Calculated properties

Within r²SCAN+rVV10, Mo(CO)6 on H-terminated Si(110), all top-layer Si dangling bonds capped by H (molecular adsorbate, areal density 0.80 nm⁻²) is found to have a net atoms-in-molecules (Bader) charge on the adsorbate of -0.03 e and a VL shift upon adsorption of -0.04 eV.
Within rev-vdW-DF2, CH3C(CH)NC adsorbed on the Ni (111) facet is found to have a net QTAIM charge on the adsorbate of -0.72 e, a ΔΦ upon adsorption (1 adsorbate per 0.85 nm²) of -0.58 eV and a highest harmonic vibrational frequency of the adsorbate of 3042 cm^-1.
Within r²SCAN+rVV10, HfCp2Cl2 adsorbed on bare β-Mo2N(001) (molecular adsorbate, areal density 0.69 nm⁻²) (remark: the surface is metastable, as it has a lower form; at best metastable, as a reacted form is lower in r2SCAN+rVV10) is found to have a net atoms-in-molecules (Bader) charge on the adsorbate of -0.57 e and a ΔΦ_ads of -0.72 eV.
Within rev-vdW-DF2, SiH2Cl adsorbed on the Mo (110) facet (remark: some starts fell apart, so it may be short-lived) is found to have a net QTAIM charge on the adsorbate of -0.60 e, a ΔΦ upon adsorption (1 adsorbate per 1.12 nm²) of 0.14 eV and a highest harmonic vibrational frequency of the adsorbate of 1477 cm^-1.
SiH3(NMe2) adsorbed on Ge(100)-(2×1), with one OH and one H on each dimer, and every OH on the same side of the row (coverage 0.78 per nm², intact) was studied in r²SCAN+rVV10 (remark: at best metastable, as a reacted form is lower in r2SCAN+rVV10), where its net atoms-in-molecules (Bader) charge on the adsorbate equals 0.06 e and its VL shift upon adsorption equals -0.38 eV.
Within r²SCAN+rVV10, MeSO3H adsorbed on W(110), with half a layer of O in threefold hollows (2×1) (coverage 0.88 per nm², intact) (remark: at best metastable, as a reacted form is lower in r2SCAN+rVV10) is found to have a net atoms-in-molecules (Bader) charge on the adsorbate of 0.01 e and a ΔΦ_ads of -0.32 eV.
Within rev-vdW-DF2, atomic H adsorbed on Rh(211) precovered with 20.6 Si per nm² (1.07 nm² cell) (remark: the surface itself rearranges; the layer rearranges into a lower form than its reference) is found to have a net QTAIM charge on the adsorbate of -0.61 e, a work-function difference between the surface with and without the adsorbate of -0.01 eV and a highest harmonic vibrational frequency of the adsorbate of 2022 cm^-1.
Within rev-vdW-DF2, cyclo[CCHCHCHCH] adsorbed on Si-terminated C54-TiSi2(111) precovered with 2.2 Ti(Cp) per nm² (cell cross-section 1.82 nm^2) is found to have a net QTAIM charge on the adsorbate of -1.19 e, a work-function difference between the surface with and without the adsorbate of 0.15 eV and a highest harmonic vibrational frequency of the adsorbate of 3113 cm^-1.
Within r²SCAN+rVV10, adsorbed HfI4 on CH3-terminated amorphous SiO2, with 4.1 CH3 per nm² bonded to surface Si (molecular adsorbate, areal density 0.69 nm⁻²) (remark: one small patch, and a learned potential made the glass; at best metastable, as a reacted form is lower in r2SCAN+rVV10) is found to have a net atoms-in-molecules (Bader) charge on the adsorbate of 0.01 e and a VL shift upon adsorption of 1.10 eV.
COH adsorbed on Ru/Si-terminated CsCl-type RuSi(110) was studied in rev-vdW-DF2, where its net QTAIM charge on the adsorbate equals -0.89 e, its ΔΦ upon adsorption (1 adsorbate per 0.97 nm²) equals -0.18 eV and its highest harmonic vibrational frequency of the adsorbate equals 3521 cm^-1.
NF3 on Ru(0001) with one hcp-hollow O per four surface Ru atoms in a (2×2) arrangement (molecular adsorbate, areal density 0.99 nm⁻²) was studied in r²SCAN+rVV10 (remark: at best metastable, as a reacted form is lower in r2SCAN+rVV10), where its net atoms-in-molecules (Bader) charge on the adsorbate equals -0.08 e and its ΔΦ_ads equals -0.24 eV.
adsorbed O3 on clean NiAl(110) (molecular adsorbate, areal density 1.08 nm⁻²) was studied in r²SCAN+rVV10 (remark: a lower site may have been missed; at best metastable, as a reacted form is lower in r2SCAN+rVV10), where its net atoms-in-molecules (Bader) charge on the adsorbate equals -1.70 e and its ΔΦ_ads equals 0.24 eV.
CH3N(CH2)CH3 adsorbed on Al-terminated Al3Ti(110) was studied in rev-vdW-DF2, where its net QTAIM charge on the adsorbate equals -0.82 e, its ΔΦ upon adsorption (1 adsorbate per 1.4 nm²) equals -0.55 eV and its highest harmonic vibrational frequency of the adsorbate equals 3019 cm^-1.
Within r²SCAN+rVV10, adsorbed CO2 on clean Cu2O(111) (molecular adsorbate, areal density 0.81 nm⁻²) (remark: distant slab atoms move, so it may depend on the cell's size; the surface is metastable, as it has a lower form) is found to have a net atoms-in-molecules (Bader) charge on the adsorbate of -0.02 e and a VL shift upon adsorption of -0.41 eV.
Co(PF3)2 adsorbed on the Co (0001) facet was studied in rev-vdW-DF2 (remark: a bond is so stretched that an adsorbate may be little more than its pieces; a ligand is bound by another atom than usual), where its net QTAIM charge on the adsorbate equals -0.09 e, its ΔΦ upon adsorption (1 adsorbate per 0.85 nm²) equals -0.03 eV and its highest harmonic vibrational frequency of the adsorbate equals 823 cm^-1.
NO on hydroxylated monoclinic HfO2(-111) with 2.3 terminal and 2.3 bridging OH per nm² (molecular adsorbate, areal density 0.76 nm⁻²) was studied in r²SCAN+rVV10, where its net atoms-in-molecules (Bader) charge on the adsorbate equals -0.03 e, its VL shift upon adsorption equals -0.12 eV and its modulus of the adsorbate's Hirshfeld-projected spin magnetic moment equals 0.92 μ_B.